DFT results

rock-salt MgO with 2 Li for Mg and 2 F for O in 16 formula units, lowest arrangement found, stress-free, space group Fmmm, pseudocubic axes a ≤ b ≤ c
functional: PBEsol on r2SCAN+rVV10 geometries
remark: not checked against measurements
mean Z*$_{aa}$(F): -1.44 e
⟨Z*$_{bb}$⟩ of F: -1.25 e
average Born effective charge of F along the c axis: -1.25 e
mean Z*$_{aa}$(O): -1.89 e
⟨Z*$_{bb}$⟩ of O: -1.92 e
average Born effective charge of O along the c axis: -1.92 e